## chalcopyrite CdSiAs<sub>2</sub>, antisite As on the Si sublattice
r2SCAN with HSE06 band edges results
(0/+1) CTL above the VBM: 1.01 eV
(0/+1) CTL below the CBM: 0.42 eV
(−1/0) CTL above the VBM: 1.23 eV
(−1/0) CTL below the CBM: 0.20 eV

## L12 LaSn<sub>3</sub>, (110) slab, LaSn termination above 2 Sn
r2SCAN results
workfunction: 3.35 eV

## Ag<sub>2</sub>CuAsSe<sub>4</sub> in I-4, #82, (001) slab, half a layer of AgCu termination above 2 Se
r2SCAN+rVV10 results
mean E<sub>surf</sub>: 0.54 J/m2
average isotropic surface stress (positive = tensile): 0.4 N/m

## UCuGa in P63/mmc, (10-10) surface, ending in CuGa over 2 U
r2SCAN results
sphere-integrated magnetisation of the outermost uranium atoms: 2.31 μ_B

## Ti<sub>6</sub>Sn<sub>2</sub>O in P-3m1, #164, Al as a dilute alloying solute
r2SCAN results
remark: it replaces Sn
ΔH<sub>sol</sub> at saturation: 0.04 eV
ΔV: -4.3 Å³ per solute atom

## 4H-SiC in P63mc, F on C's site next to P on C's site
HSE06 results
binding energy (positive if bound) for (F<sub>C</sub>-P<sub>C</sub>)<sup>+2</sup> formed from F<sub>C</sub><sup>+1</sup> + P<sub>C</sub><sup>+1</sup>: 0.64 eV
binding energy (positive if bound) for (F<sub>C</sub>-P<sub>C</sub>)<sup>+1</sup> formed from F<sub>C</sub><sup>0</sup> + P<sub>C</sub><sup>+1</sup>: 1.14 eV
binding energy (positive if bound) for (F<sub>C</sub>-P<sub>C</sub>)<sup>0</sup> formed from F<sub>C</sub><sup>-1</sup> + P<sub>C</sub><sup>+1</sup>: 1.61 eV

## Sc<sub>2</sub>GeTe<sub>4</sub> in C2/m, #12, Sc self-interstitial, at the chemical potential limit most favorable to the defect
r2SCAN+rVV10 with HSE06 band edges results
remark: further charges may be stable
defect formation energy with E<sub>F</sub> halfway between the VBM and CBM: 1.36 eV

## Li<sub>2</sub>O<sub>2</sub> in C2/m, #12, (110) slab, Li termination above O, from the bulk band edges
r2SCAN results
CBM depth below vacuum: 1.19 eV

## monoclinic HfO2 in P21/c, F on O's site next to La on Hf's site
r2SCAN results
binding energy (positive if bound) for (F<sub>O</sub>-La<sub>Hf</sub>)<sup>+1</sup> formed from F<sub>O</sub><sup>+1</sup> + La<sub>Hf</sub><sup>0</sup>: 0.32 eV
binding energy (positive if bound) for (F<sub>O</sub>-La<sub>Hf</sub>)<sup>0</sup> formed from F<sub>O</sub><sup>+1</sup> + La<sub>Hf</sub><sup>-1</sup>: 0.51 eV
binding energy (positive if bound) for (F<sub>O</sub>-La<sub>Hf</sub>)<sup>-2</sup> formed from F<sub>O</sub><sup>-1</sup> + La<sub>Hf</sub><sup>-1</sup>: 0.51 eV

## fluorite ZrO<sub>2</sub>, (331) slab, O termination above Zr, from the bulk band edges
r2SCAN results
E<sub>vac</sub> − E<sub>VBM</sub>: 6.20 eV

## Zr3GeO8 in I-42m, (112) surface, ending in 2 O over O, from the bulk band edges
r2SCAN results
E<sub>vac</sub> − E<sub>VBM</sub>: 8.29 eV

## SrMg<sub>2</sub>As<sub>2</sub> in P-3m1, #164, (10-11) slab, Mg termination above As, from the bulk band edges
r2SCAN+rVV10 results
E<sub>vac</sub> − E<sub>VBM</sub>: 3.93 eV

## wurtzite GaN in P63mc, O on N's site, in the growth that favours it most
r2SCAN with HSE06 band edges results
remark: further charges may be stable
defect formation energy with E<sub>F</sub> halfway between the VBM and CBM: -0.25 eV

## Y<sub>2</sub>Pd<sub>2</sub>In in P4/mbm, #127, (110) slab, half a layer of In termination above Y
r2SCAN results
mean of the two principal surface stresses (tension positive): 1.0 N/m

## La<sub>2</sub>TeF<sub>4</sub> in R-3m, #166, (10-11) slab, F termination above La
r2SCAN results
computed forbidden gap width at the crystal surface: 2.40 eV

## sinoite (Si<sub>2</sub>ON<sub>2</sub>), interstitial Cr atom
HSE06 results
remark: further charges may be stable
E<sub>ZPL</sub> (electron capture, initial charge +2): 4.47 eV
relaxation energy E<sub>rel</sub> (electron capture, initial charge +2): 1.48 eV
average vibrational quantum for electron capture by a centre of charge +2: 64 meV
HR factor S, lower limit (e⁻ capture, charge state +2): 23.2
classical NMP barrier (e⁻ capture, initial charge state +2): 1.52 eV
PL peak position for radiative electron capture by the +2 charge state: 3.00 eV

## ScSiTe3 in P-31m, I on Te's site
HSE06 results
(0/+1) CTL above the VBM: 1.19 eV
(0/+1) CTL below the CBM: 0.05 eV

## Cu3SnO4 in Cm, (001) surface, ending in half a plane of Cu over 2 O and, on the other side, ending in half a plane of Cu over O
r2SCAN results
mean E<sub>surf</sub>: 0.59 J/m2
average isotropic surface stress (positive = tensile): -0.1 N/m

## AgCuZnSnSe4 in I-4, Li on Zn's site, in the growth that favours it most
r2SCAN+rVV10 with HSE06 band edges results
E<sub>form</sub> at the VBM (q = 0): 0.67 eV
E<sub>form</sub> at the VBM (q = -1): 0.70 eV

## K<sub>5</sub>Na<sub>3</sub>Mo<sub>4</sub>O<sub>16</sub> in P1, #1, interstitial H atom, at the chemical potential limit most favorable to the defect
r2SCAN with HSE06 band edges results
defect formation energy with E<sub>F</sub> halfway between the VBM and CBM: 0.62 eV

## RhTeI in C2/m
r2SCAN+rVV10 results
exfoliation energy normalised by in-plane area: 17.7 meV/Å^2
per-atom exfoliation energy: 80 meV per atom
monolayer ionization energy: 5.39 eV

## defect chalcopyrite CdAl2Te4 in I-4, In on Cd's site
r2SCAN+rVV10 with HSE06 band edges results
spectral width of the emission at T = 300 K (h⁺ capture, initial q = 0): 0.33 eV

## double perovskite La<sub>2</sub>MgPtO<sub>6</sub>, (001) slab, half a layer of La<sub>2</sub>O<sub>2</sub> termination above 2 O, from the bulk band edges
r2SCAN results
E<sub>vac</sub> − E<sub>VBM</sub>: 3.75 eV

## InAl3As4 in P-43m, In on Al's site, in the growth that favours it most
r2SCAN with HSE06 band edges results
E<sub>form</sub> at the VBM (q = 0): 0.03 eV